When a vacancy of La next to a vacancy of O in hexagonal La2O3 (P-3m1) (charge -2, spin 1/2, on the O site with 4 La at a mean 2.39 Å, about Cs symmetry, nucleus: La with 6 O at 2.35 to 2.66 Å, 4.02 Å from the atom with the most spin, mean of 2 alike) is calculated with HSE (remark: the isotropic part lacks core polarization), the eigenvalue of the ¹³⁹La hyperfine interaction tensor with the smallest absolute value is 237 MHz, the intermediate-magnitude principal value of the ¹³⁹La hyperfine tensor is 242 MHz and the lanthanum-139 principal hyperfine constant Azz (largest in magnitude) is 316 MHz.